Crystal; Space group; System; Functional; Remark; Result
K₂PtSeS; Pmmm; -2.4% biaxial strain in the (001) plane, other dimensions held; PET-OMat-S (machine-learned potential); -; "energy relative to the unstrained cell 9.871 meV/atom; mean in-plane stress, positive in tension -2.618 GPa"
KLaPdO₃; C2/m; -; DFT (PBE); doubtful; hole mass (harmonic mean over directions) 3.191 m_e
Co₃Pd₂Ni₂; R3m; -1.6% biaxial strain in the (0001) plane; EAM (force field); -; volume 12.1 Å³/atom
SiO₂; P6₂22; -0.8% biaxial strain in the (10-10) plane; GLLB-SC; doubtful; hole mass (harmonic mean over directions) 3.120 m_e
CdHgSe2; P3m1; -; DFT-LDA; -; volume 27.9 Å³/atom
tetragonal Cu₂HgI₄; -; -; PET-OMAD-S (machine-learned potential); -; formation energy -0.35 eV/atom
ordered NiGe₀.₂₅Si₀.₇₅; R3; -; DFT (PBEsol); -; volume 11.5 Å³/atom
WTe₂; -; free-standing 2D crystal; PET-MAD-S 1.6+D3(BJ) (machine-learned potential); without LO-TO splitting; highest zone-center phonon frequency 239 cm-1